We ran DFT (PBEsol) on HfZrO₄ (space group P4̄m2, tetragonal) (-3% biaxial strain in the (001) plane) and found that its static dielectric constant is 32.5. As measured, Hf0.5Zr0.5O2 (alloy) has a static permittivity of 61 (10 nm film, 1 kHz, zero bias, oxygen-deficient (0.1 s ozone dose), mixed orthorhombic/tetragonal, small-signal capacitance). When Ba₂TiNbO₆ (space group P4/mmm, tetragonal) is calculated with MACE-MPA-0 (machine-learned potential), the modulus of rigidity (Hill average) is 87.57 GPa, the isotropic Young's modulus in the Voigt–Reuss–Hill (VRH) scheme is 221.8 GPa, the single-crystal elastic constant C11 is 285.7 GPa, the single-crystal elastic constant C12 is 96.85 GPa, the single-crystal elastic constant C13 is 98.73 GPa and the single-crystal elastic constant C33 is 263.4 GPa. When Sr₂InVO₅ (space group Ima2, orthorhombic) is calculated with PBE+U, the net magnetic moment μ is 0.22 μ_B/atom. When TaNbC₂ (space group P4/mmm, tetragonal) is calculated with PET-OMAD-S (machine-learned potential), the ΔHf is -0.66 eV atom⁻¹.